First-principles data

According to ωB97M-V//ωB97X-D3(BJ), the reaction TeO₂Br⁺(g, rearranged) → TeO₂(g) + Br⁺(g) (remark: not checked against measurements) has a dissociation energy at 0 K of 3.05 eV.

According to r²SCAN+rVV10, one S atom on free-standing monolayer h-BN with a divacancy (at the transition state for passing through) (remark: bonds of the sheet break open; the top is no saddle, but the path's highest minimum) has a deformation energy E_def of the sheet of 1.51 eV and a M_tot (spin) of 0.00 Bohr magnetons.

According to HSE06, a vacancy of P in zinc-blende InP in F-43m (net spin 1 μB at charge +2 and 0 μB at charge +1) (remark: one charge is never the lowest (negative U); from an extrapolated curve; such values missed their lab check) has a relaxation energy in charge state +2, from the equilibrium geometry of charge state +1 of 0.66 eV.

According to a mean-field microkinetic model on r²SCAN+rVV10//rev-vdW-DF2 (worse than guessing on published processes), [RhCl(PF₃)₂]2 + H₂O₂ thermal ALD of Rh on an Rh(111) substrate (doses: 10 Pa for 2 s then 100 Pa for 10 s, with 5 s purges) (remark: this model missed its lab check; the slab's lower magnetic state isn't used) has an upper bound of the ALD temperature window, 50–400 °C scan of 400 °C.

According to ωB97M-V/SMD//B3LYP-D4 with no outer waters, [Cd(C₃H₃N₂)(H₂O)₅]+ in water (octahedral, singlet, ligand bound by 1 ring N; ligand, in any protonation state: pyrazole) has a partial charge on Cd from IAO population analysis of 1.56 e, an intrinsic atomic orbital charge on the pyrazole ligand of -0.73 e, an average H2O ligand charge (IAO) of 0.03 e and an intrinsic atomic orbital (IAO) charge of the most positive hydrogen of 0.431 e.

According to HSE06 on r²SCAN geometries, GaN in P63mc (wurtzite structure, in tension along [0001], other stresses relaxed) (remark: the same calculation in r2SCAN missed its lab check) has a theoretical tensile strength (estimated at the strain of the r2SCAN stress peak) of 34.8 GPa.

At the PBE0-D3(BJ)//ωB97X-D3(BJ) level, the gas-phase dissociation FeCp(CO)2 → FeCp(CO) + CO (remark: not checked against measurements) shows a bond dissociation energy (BDE) at 0 K of 1.34 eV.

According to HSE06, oxygen-site fluorine in polar orthorhombic HfO₂ in Pca2₁, #29 (on the O site with 3 Hf neighbours at a mean 2.10 Å, net spin 1 μB at charge 0 and 0 μB at charge -1, in a metastable form at charge 0) (remark: one charge is never the lowest (negative U)) has a mass-weighted structural difference ΔQ = (Σ mi ΔR_i²)^½ between charge states 0 and -1 of 5.54 amu^½ Å and a largest shift in atomic position between the relaxed 0 and -1 charge states of 0.45 Å.

According to harmonic transition-state theory on r²SCAN+rVV10//rev-vdW-DF2, Al(acac)Cl* dissociation to AlCl* and acac* on Al/Co-terminated CoAl(110) (acac: acetylacetonate) (remark: the same calculation in rev-vdW-DF2 missed its lab check on barriers; DFT didn't follow the whole path; the slab's lower magnetic state isn't used) has a log10 kb (s⁻¹ per site, unit coverages) at 300 °C of 10.0.

According to r²SCAN, an O atom (bonded to 4 In; 3.40 Å from the defect) at an O vacancy holding one H (charge -1; as H on metal; the missing O was bonded to 4 In; nearest metals In at 1.7 Å, In at 2.2 Å, In at 2.3 Å, In at 2.6 Å and In at 3.7 Å) in a-In–Ga–Zn–O with cation ratio In:Ga:Zn = 5:1:6 (remark: not checked against measurements; a learned potential made the glass; it may ionize in a larger cell; metals trap two of the electrons, and in HSE06 such forms are almost never as stable as charge +1; without the cell's charged background, about 0.2 eV higher per unit of positive charge; with the core hole its sign may differ) has an initial-state O 1s core-level binding energy shift relative to the O average in the defect-free film of -0.23 eV and a ΔEB(O 1s, initial state) with respect to the same site in the defect-free cell of -0.30 eV.

At the HSE06 at r²SCAN's lattice level, the tantalum-hydrogen pair (Ta_Hf–Hᵢ) in HfZrO₄ in Pc, #7 (polar orthorhombic phase, Hf and Zr in alternate (001) planes, charge -2, C1 symmetry) shows a bond length r(H–Ta) in the defect centre of 1.794 Å.

According to a collision-limit estimate on PBE0-D3(BJ), the gas-phase reaction InH2I → InH2 + I (remark: not checked against measurements) has a common logarithm of an upper bound on the high-pressure-limit rate constant in s⁻¹ at 200 °C of -16.8, a common logarithm of an upper bound on the high-pressure-limit rate constant in s⁻¹ at 300 °C of -11.1 and a common logarithm of an upper bound on the high-pressure-limit rate constant in s⁻¹ at 400 °C of -7.1.

At the transition-state theory on r²SCAN+rVV10 level, the reaction [C4H11O2Si]* + Ru(tmm)(CO)3 → [C4H11O2Si]Ru(tmm)(CO)2* + CO (Ru(tmm)(CO)3 = tricarbonyl(trimethylenemethane)ruthenium) at a full inhibitor layer of butyltrihydroxysilane (bound by Si(nBu)(OH)3 + H* → SiC4H11O2* + H2O; 2.8 per nm²) on amorphous SiO2 with 4.1 OH per nm² (1.45 nm² cell, gas at 10 Pa) (remark: not checked against measurements; an unconfirmed saddle; one patch of a glass that a learned potential made; the slab has a lower form; with estimated vibrations) shows an Arrhenius parameter Ea for the rate constant from the adsorbed state at 250 °C of 1.67 eV, a log10 of the pre-exponential factor for the reaction from the adsorbed state in s⁻¹ at 250 °C of 11.9, a log10 of the forward rate constant from the adsorbed state (s⁻¹) at 250 °C of -4.2, a log10 kr (reverse reaction, kr in s⁻¹) at 250 °C of 9.0 and a log10 of the reaction probability at 250 °C of -16.3.

At the r²SCAN+rVV10 level, P21/c HfO₂ with 18.8% of the cations replaced by Ge (stress-free, one quasi-random Hf26Ge6O64 cell) (remark: the monoclinic phase is strongly distorted) shows an effective coordination number of Ge of 5.0, an average bond length lav of Ge of 1.872 Å, an effective coordination number of Hf of 6.3, an average bond length lav of Hf of 2.106 Å, an effective coordination number of O of 2.9 and an average bond length lav of O of 2.048 Å.

According to GGA-PBEsol, Ca/Ti co-doped zinc-blende AlN (16.7% Ca and 16.7% Ti, as fractions of cation sites) (stress-free, one quasi-random Al32Ca8Ti8N48 cell) (remark: not checked against measurements) has an energy above the wurtzite phase of 72.6 meV per formula unit.

At the LAK ΔSCF on r²SCAN geometries level, an O atom (neighbours Ga at 1.87 Å (which has 5 O), Zn at 1.87 Å (3 O), Zn at 1.93 Å (4 O)) in amorphous Ga-Zn mixed oxide with a molar Ga-to-Zn ratio of 2:1 (defect-free, quenched sample 2) (remark: not checked against measurements; a learned potential made the glass) shows an O 1s binding energy relative to the average for oxygen in the defect-free film of -0.53 eV.

According to rev-vdW-DF2, W(CH₃NCH₂) adsorbed on the W (110) facet has a net Bader charge of the adsorbate of -0.69 e, an adsorption-induced work function shift Δφ for a surface area of 1.14 nm² per adsorbate of -0.91 eV and a highest unscaled harmonic adsorbate frequency ω_max of 3005 cm^-1.

According to PBE0-D3(BJ)//ωB97X-D3(BJ), gaseous CF3CH=CHF (name: (E)-1,3,3,3-tetrafluoropropene) has an ionisation energy (vertical) of 11.08 eV and an AIE of 10.61 eV.

At the r²SCAN level, indium-site carbon in w-InN shows a Q_Bader(C), q = +1 of 1.23 e.

According to transition-state theory on r²SCAN+rVV10, the reaction Ru(EtCp)2 → C14H17Ru* + H* (by C-H scission; Ru(EtCp)2 = bis(ethylcyclopentadienyl)ruthenium) at a full inhibitor layer of butylphosphonic acid (bound by BuPO3H2 → PC4H10O3* + ½ H2; 5.7 per nm²), less one molecule per cell, on pristine Ru(0001) (1.57 nm² cell, gas at 10 Pa) (remark: not checked against measurements; the reference layer relaxed to a lower form; with estimated vibrations) has an Arrhenius parameter Ea for the rate constant from the adsorbed state at 250 °C of 1.78 eV, a log10 of the pre-exponential factor for the reaction from the adsorbed state in s⁻¹ at 250 °C of 12.8, a log10 of the forward rate constant from the adsorbed state (s⁻¹) at 250 °C of -4.3, a log10 kr (reverse reaction, kr in s⁻¹) at 250 °C of 12.8 and a log10 of the reaction probability at 250 °C of -17.0.

At the LAK on r²SCAN geometries level, an O atom (bonded to 2 In and 1 Ga; 3.84 Å from the defect) at interstitial H (charge +1; as a hydroxyl; nearest metals In at 2.5 Å, Zn at 2.6 Å, In at 2.8 Å, In at 2.8 Å and Zn at 2.8 Å) in a-In–Ga–Zn–O with cation ratio In:Ga:Zn = 3:1:1 (remark: such values missed their lab check; a learned potential made the glass; includes a lasting rearrangement of the glass) shows an electric quadrupole coupling constant C_Q of the O-17 nucleus of -3.17 MHz.

According to DD-RSH-CAM, a tantalum interstitial in monoclinic ZrO₂ in P2₁/c, #14 (remark: a lower state may be missing; spin-orbit coupling matters here, and is left out; less sure for a partly filled d or f shell; this method missed its lab check) has a (+4/+2) charge transition level above the VBM of 3.95 eV, a (+4/+2) charge transition level below the CBM of 2.34 eV, a (+2/+1) charge transition level above the VBM of 4.76 eV and a (+2/+1) charge transition level below the CBM of 1.53 eV.

At the r²SCAN on HSE06 geometries level, cadmium at a substitutional site in diamond cubic Si in Fd3̄m, #227 (charge +1, spin 3/2, about Td symmetry, nucleus: Si with 4 Si at 2.35 to 2.36 Å, 9.73 Å from the atom with the most spin, mean of 12 alike) (remark: the isotropic part lacks core polarization) shows a ²⁹Si isotropic hyperfine coupling constant of -0.88 MHz and an axial spin-dipolar term b of the ²⁹Si A-tensor (A∥ = a_iso + 2b) of -0.52 MHz.

At the DD-RSH-CAM level, Nb on B's site in h-BN in P63/mmc shows a highest stable charge q of 2 e and a q_min (lowest stable charge state) of -2 e.